Simulation summary

We ran DFT-r2SCAN on an O atom (bonded to 2 Ga and 1 Zn; to 3 Ga without the defect; 2.01 Å from the defect) at an O vacancy (charge +2; the missing O was bonded to 1 Ga and 3 Zn; nearest metals Ga at 2.1 Å, Zn at 2.7 Å, Zn at 2.8 Å, Zn at 2.9 Å and Ga at 3.2 Å) in a-GaZnO (Ga:Zn = 1:1) (remark: not checked against measurements; a learned potential made the glass; includes a lasting rearrangement of the glass; without the cell's charged background, about 0.2 eV higher per unit of positive charge; with the core hole its sign may differ) and found that its initial-state O 1s binding energy relative to the average for oxygen in the defect-free film is 0.55 eV and its initial-state O 1s core-level shift (CLS) from the same atom's binding energy in the pristine structure is 0.26 eV.